rev-vdW-DF2 gives 2L SnSe2 (antiparallel, AbC CbA) (compressed along the stacking direction at 8 GPa, stacking written bottom first, anions in caps) (remark: not checked against measurements; sensitive to the choice of valence shells) a relative enthalpy H_rel (reference: AbC AcB stacking) of 666.90 meV per unit cell and an interlayer separation measured between the facing planes of atoms of 3.161 Å.

r2SCAN+rVV10 predicts that 2L HfS2 (antiparallel, AbC CbA) (compressed along the stacking direction at 4 GPa, stacking written bottom first, anions in caps) (remark: not checked against measurements) has a relative enthalpy H_rel (reference: AbC AcB stacking) of 189.79 meV per unit cell and an interlayer separation measured between the facing planes of atoms of 3.163 Å.

r2SCAN+rVV10 gives 2L PtSe2 (antiparallel, AbC CbA) (compressed along the stacking direction at 8 GPa, stacking written bottom first, anions in caps) (remark: not checked against measurements) a relative enthalpy H_rel (reference: AbC AcB stacking) of 578.32 meV per unit cell and an interlayer separation measured between the facing planes of atoms of 3.174 Å.